[HISS+SOC] W3Mo2S7Se3 (Cm): calculated E_gap = 1.47 eV
[HSE] CsBH4(001) slab (No. 216), 14.4-Å-thick slab: calculated E_gap = 6.67 eV
[HSE] TaRuRhGe (I-4m2): calculated E_gap = 0.00 eV
[HSE03] La-Sc-Ga compound LaSc2Ga4 (No. 71), (100) slab, 8.1-Å-thick slab: calculated E_gap = 0.00 eV
[GGA-PBEsol] Ta-Fe-Al compound TaFe4Al3 (No. 123), (110) slab, 4.1-Å-thick slab: calculated E_gap = 0.00 eV
[HSE] Ti-Nb-Ru compound TiNb2Ru3 (No. 164), (10-10) slab, 7.6-Å-thick slab: calculated E_gap = 0.00 eV
[HSE] TiSiO4(001) slab (No. 113), 11.4-Å-thick slab: calculated E_gap = 3.41 eV
[r²SCAN] Ti4Ru (P-1): calculated E_gap = 0.00 eV
[HSE03] Sr-Mg-Pd compound SrMgPd2 (No. 166): calculated E_gap = 0.00 eV
[HSE] CrSeBr (Pmmn), sheet, 2 layers: calculated E_gap = 1.11 eV
[HSE12+SOC] Sc2In2GaN5 (C2/m): calculated E_gap = 2.89 eV
[r²SCAN] hafnium tin selenide HfSn2Se6 (No. 148), atomically thin sheet, 2 layers thick: calculated E_gap = 0.70 eV
[HSE] Ti3MoGa2 (P4/mmm), (110) surface, 6.8 Å film: calculated E_gap = 0.00 eV
[HSE] ordered Ta0.375Nb0.625(110) slab (No. 123), 9.3-Å-thick slab: calculated E_gap = 0.00 eV
[GGA-PBEsol] Mg-Hf-Ni compound MgHf2Ni2 (No. 127): calculated E_gap = 0.00 eV
[mTASK] lead sulfide PbS2 (No. 58): calculated E_gap = 1.89 eV